Calculated properties

Compound; Symmetry; Case; Functional; Result
La2ZnCu; Amm2; -; SG4; "DOS near EF (about ±0.2 eV) 1.122 states/eV per atom; average Fermi velocity 2.366 10⁵ m/s"
Ba2AgCuSb2; No. 187; on the lattice of Ba2AgCuAs2; rev-vdW-DF2; DOS near EF (about ±0.2 eV) 0.151 states/eV per atom
Y2N; No. 166; -; PBEsol+U; "DOS near EF (about ±0.2 eV) 0.891 states/eV per atom; average Fermi velocity 2.751 10⁵ m/s"
YScC; No. 10; +0.8% uniaxial strain along [010]; MVS; DOS near EF (about ±0.2 eV) 0.598 states/eV per atom
MgNi2Cu3; No. 191; -; AM05; DOS near EF (about ±0.2 eV) 0.508 states/eV per atom
BaSrTa2O6; No. 123; +3.6% shear strain between [001] and [110]; r2SCAN meta-GGA; "DOS near EF (about ±0.2 eV) 0.244 states/eV per atom; ΔE vs. the undeformed cell 3.535 meV atom⁻¹; shear stress τ 2.417 GPa"
YPtAg; No. 63; -; vdW-DF-cx; DOS near EF (about ±0.2 eV) 0.416 states/eV per atom
Ti2Ta2Ru; No. 139; -; r2SCAN meta-GGA; DOS near EF (about ±0.2 eV) 1.128 states/eV per atom